Computed values

According to hybrid DFT (HSE06), AgIn6Au5Sn3 in P1 has a DOS within ~0.4 eV of E_F of 0.302 states/eV per atom. At the MGGAC level, neutral V_Si in MgMnSi in P4/nmm (cell size N_atoms = 24) shows a DOS within ~0.4 eV of E_F of 0.505 states/eV per atom, a spin polarisation near the Fermi level of -9.60 %, a total magnetic moment per cell of 22.61 Bohr magnetons and a largest local magnetic moment (spin contribution) of 3.125 Bohr magnetons. At the DFT (r2SCAN) level, neutral Zr_As in Zr₄C₂SbAs in P-6m2 (cell size N_atoms = 32) shows a DOS within ~0.4 eV of E_F of 0.434 states/eV per atom. According to DFT (PBEsol), ScHfPt in Pnma has a DOS within ~0.4 eV of E_F of 0.721 states/eV per atom. According to DFT (r2SCAN), Sr₃Zn₃Al in P-1 has a DOS within ~0.4 eV of E_F of 0.652 states/eV per atom. According to HSE12s, NbW2Pt2Si6 in Cm has a DOS within ~0.4 eV of E_F of 0.344 states/eV per atom. At the optPBE-vdW level, In substituting for Ti in TiRh3 in Pm-3m (1 in 8) shows a DOS within ~0.4 eV of E_F of 0.932 states/eV per atom. At the HSE03 level, Au substituting for Ni in NiHfP2 in P4/nmm (1 in 8) shows a DOS within ~0.4 eV of E_F of 0.264 states/eV per atom. According to DFT (LDA), 2H-NbSe2 in P63/mmc (remark: doubtful: the average over energy may be far from the value at the Fermi level itself, and can even change the other way) has a DOS within ~0.4 eV of E_F of 0.759 states/eV per atom. According to HSEsol, YCu₄Ga in Cmmm has a DOS within ~0.4 eV of E_F of 0.363 states/eV per atom. At the r2SCAN+rVV10 level, SnMoTe₄ in P-6m2 (remark: doubtful) shows a DOS within ~0.4 eV of E_F of 0.374 states/eV per atom. According to r2SCAN+SOC, BaAuGe in P213 has a DOS within ~0.4 eV of E_F of 0.461 states/eV per atom. According to DFT (r2SCAN), Sn_Al (site 2 of 2) in VFe₄Al₃ in P4/mmm (1 out of 12) has a DOS within ~0.4 eV of E_F of 0.539 states/eV per atom and a largest local magnetic moment (spin contribution) of 2.353 Bohr magnetons. At the MS-PBEl level, neutral V_Si (site 4 of 5) in Pt₇PdGe₃Si₅ in Pm (cell size N_atoms = 32) shows a DOS within ~0.4 eV of E_F of 0.233 states/eV per atom. According to optB88-vdW, TaPtTe₅ in Cmcm has a DOS within ~0.4 eV of E_F of 0.285 states/eV per atom. According to rev-vdW-DF2, HfTe2 in P-3m1 (under -2.4% of biaxial strain in the (0001) plane) (remark: doubtful) has a DOS within ~0.4 eV of E_F of 0.290 states/eV per atom.